According to r²SCAN, HfZrNi4Si4 (Cmme) (2 + 2 superlattice) has a mean Zr–neighbor distance (16 nearest neighbors) of 2.969 Å.